DFT results

TiV$_2$Mo (space group F$\bar{4}$3m) by DFT-PBEsol -> density of electronic states g(E) within roughly 0.4 eV on either side of the Fermi level 1.614 states/eV per atom
Y5CN4 (space group R-3m), neutral Y vacancy (site 1 of 3), 30-atom cell by HSE03 -> density of electronic states g(E) within roughly 0.4 eV on either side of the Fermi level 0.505 states/eV per atom
Sr$_2$Ir$_3$AgSn$_4$ (space group P$\bar{4}$m2), neutral Ag-on-Sn antisite (site 1 of 3), 30-site supercell by hybrid DFT (HSE06) -> density of electronic states g(E) within roughly 0.4 eV on either side of the Fermi level 0.492 states/eV per atom
Nb2MoReS8 (space group Imm2), Bi substituting for S (site 3 of 4), 1 in 16 by r2SCAN-L (remark: doubtful: the average over energy may be far from the value at the Fermi level itself, and can even change the other way) -> density of electronic states g(E) within roughly 0.4 eV on either side of the Fermi level 0.537 states/eV per atom